DFT results

Formula & Symmetry & Case & Functional & Remark & Result \\
\hline
TaRu$_{5}$Si$_{4}$ & #123 & biaxially strained by -1.5% in the (110) plane & r2SCAN+SOC & doubtful & total energy per atom referenced to zero strain 7.380 meV per atom \\
LaCu2BiO2Se2 & P4mm & +1.5% biaxial strain in the (100) plane & DFT-LDA & - & total energy per atom referenced to zero strain 3.705 meV per atom; average of the two in-plane principal stresses (tension taken as positive) 2.275 GPa \\